DFT results

NiPdPt10 [P2/m] by r2SCAN+rVV10 (remark: doubtful: it includes the strain energy of another functional's geometry) → energy of formation 0.01 eV/atom
Rb2Cu2HfTe4 [C2/m] by PET-OMat-S (machine-learned potential) → energy of formation -0.70 eV/atom
CaGeNa2 [Fm-3m] by OFR2 → energy of formation -0.12 eV/atom
AsFeNb [P-62m] by DFT (PBEsol) (remark: not the ground state) → energy of formation -0.50 eV/atom
Ta3Nb2C5 [Immm] by hybrid DFT (HSE06) (remark: doubtful: it includes the strain energy of another functional's geometry) → energy of formation -0.73 eV/atom
ordered PbGe0.75Sn0.25 [Cmm2] by MACE-MPA-0 (machine-learned potential) (remark: doubtful: it relaxed to a cell whose proportions differ from the given one's by over 8%) → energy of formation 0.22 eV/atom
AuCuNi2Se8 [C2/m] by DFT-LDA (remark: doubtful: it includes the strain energy of another functional's geometry) → energy of formation -0.16 eV/atom
LaNbO6Ti [P-31c] by WC (remark: doubtful: it includes the strain energy of another functional's geometry) → energy of formation -3.17 eV/atom
Co2Ge4Pt [R-3m] by r2SCAN+rVV10 → energy of formation -0.17 eV/atom
Cr2MoSe4Te2 [P3m1] by r2SCAN+rVV10 (remark: not the ground state; doubtful) → energy of formation -0.33 eV/atom
IrMg2RhZn4 [Amm2] by PET-OMAD-S (machine-learned potential) → energy of formation -0.23 eV/atom
Mo2Se8TiW [P3m1] by DFT-LDA (remark: doubtful: it includes the strain energy of another functional's geometry) → energy of formation -0.71 eV/atom